Within rMS-RPBEl, A15 trimolybdenum silicide is found to have a mean density of states in a window of roughly ±0.4 eV centred on E_F of 0.476 states/eV per atom.
HfSe4 (space group P4/mcc) was studied in DFT (PBEsol), where its volume per atom equals 23.7 Å³/atom.
The (100) surface of Ag5Al3 (space group C2/m) (4.6 Å slab) was studied in DFT (PBEsol), where its E_vac − E_F equals 4.32 eV.
Ag2ZnSiSe2Te2 (space group Fmm2) was studied in HSE06 hybrid DFT, where its density ρ equals 5.502 g cm⁻³, its mean nearest-neighbour (NN) spacing equals 2.480 Å, its lattice constant a equals 8.145 Å, its unit cell dimension b equals 8.449 Å, its lattice parameter c equals 12.67 Å and its average nearest-neighbor distance around Ag (CN = 4) equals 2.718 Å.
Within SCAN+rVV10, I substituting for At in Fr2ThAt6 (space group Fm-3m) (1 in 24) is found to have a calculated max. energy gap near E_F of 3.077 eV and a calculated energy of the lowest unoccupied state relative to the highest occupied state of 3.077 eV.
A two-dimensional (2D) nanosheet of CaSb2F12 (space group C2) (1L) was studied in rVV10, where its VBM depth below vacuum equals 10.73 eV.
Ca2Nb4Ir3Pt (space group Amm2) was studied in r2SCAN meta-GGA (remark: doubtful: the cell and its end members may not have kept one structure), where its E_mix (ref. CaNb2Ir2 and CaNb2Pt2, both I4/mmm) equals -7.305 meV atom⁻¹.
Within DFT (PBEsol), KTlCu2Cl4 (space group I222) is found to have an E_f of -0.96 eV per atom.
The (110) surface of Ca2NH (space group Fd-3m) (8.8 Å film) was studied in DFT-LDA, where its VBM depth below vacuum equals 2.68 eV.
Within DFT-LDA, the (11-20) surface of In2Al3P4Sb (space group R3m) (4.1 Å slab) (remark: doubtful: it includes the strain energy of another functional's geometry) is found to have an E_surf of 0.72 J m⁻².
Within SevenNet-l3i5 (machine-learned potential), BaSr8Ca4 (space group I4/m) is found to have a volume per atom of 51.1 Å³/atom.
V substituting for Ti in Ti2OF5 (space group Imm2) (1 in 8) was studied in r2SCAN meta-GGA (remark: doubtful: two programs disagree under PBEsol), where its largest local spin magnetic moment μ_spin equals 1.839 μB.